Simulation summary

Q: What does ωB97M-V//r²SCAN+rVV10 give for the reaction O-[C3H9Si]* + Hf(NMe2)4 → O-Hf(NMe2)3* + [C3H9Si]NMe2 (Hf(NMe2)4 = tetrakis(dimethylamido)hafnium) at a full inhibitor layer of (dimethylamino)trimethylsilane (bound by SiMe3(NMe2) + H* → SiC3H9* + C2H7N; 3.1 per nm²), less one molecule per cell, on OH-covered m-HfO2(-111) (terminal hydroxyls: 2.3 nm⁻², bridging hydroxyls: 2.3 nm⁻²) (slab cell with a surface area of 1.31 nm²) (remark: not checked against measurements; the reference layer relaxed to a lower form)?
A: The final-state energy with products adsorbed, relative to reactants at infinite separation is -0.63 eV and the reaction energy including product desorption, relative to the separated reactants is -2.08 eV.